r2SCAN run on calcium silicofluoride (space group Pn3̄) finished: energy relative to competing phases = -63 meV atom⁻¹
r2SCAN run on Au₂C₃Zr₄ (space group R3̄m) (remark: with spin-orbit coupling) finished: energy relative to competing phases = 42 meV atom⁻¹
r2SCAN run on Al₂As₂MgTe₂Zn (space group P4̄2₁m) finished: energy relative to competing phases = 68 meV atom⁻¹, atomisation energy per atom = 3.23 eV atom⁻¹
r2SCAN run on LiNi8Ga3O16 (space group Pm) finished: energy relative to competing phases = 25 meV atom⁻¹, electronic density of states at the Fermi level N(E_F) = 0.23 per eV per atom
r2SCAN run on Al₁₀Ca₃HgTe₂₀Zn₂ (space group P1) finished: energy relative to competing phases = 33 meV atom⁻¹
r2SCAN run on B₃₂Co₃Mn₅ (space group P2/m) finished: energy relative to competing phases = 37 meV atom⁻¹, electronic density of states at the Fermi level N(E_F) = 0.17 per eV per atom
r2SCAN run on B₈CdO₁₄Sr (space group Pm) finished: energy relative to competing phases = 20 meV atom⁻¹
r2SCAN run on IrRh₅Se₈ (space group P2/m) finished: energy relative to competing phases = 19 meV atom⁻¹, electronic density of states at the Fermi level N(E_F) = 0.27 per eV per atom
r2SCAN+rVV10 run on Li2TlMgSbSe4 (space group P63mc) finished: energy relative to competing phases = 39 meV atom⁻¹
r2SCAN run on O₁₁S₂Si₆ (space group C2) finished: energy relative to competing phases = 42 meV atom⁻¹
r2SCAN run on In₄O₉Y₂ (space group P6₃cm) finished: energy relative to competing phases = 47 meV atom⁻¹
r2SCAN run on O₅Tl₄U (space group I4/m) finished: energy relative to competing phases = -9 meV atom⁻¹